LiTh2Si2 (space group P4/mbm), (201) surface; r²SCAN; surface energy: 1.31 J/m^2